formula & space group & case & functional & result \\
\hline
C1 N5 Nb1 Zr5 & P4/mmm & Sb at the Nb position (SbNb), 1 in 4 & DFT-r2SCAN & unit-cell parameter a 3.252 angstrom; cell length c 13.80 angstrom; ⟨dNN⟩ (dopant site, 6-fold coordination) 2.275 angstrom; atomic volume change ΔΩ/Ω0 1.217 % \\
tantalum molybdenum nitride Ta₂MoN₃ & P6̄m2 & - & DFT-HSE06 & theoretical E_gap 0.00 eV \\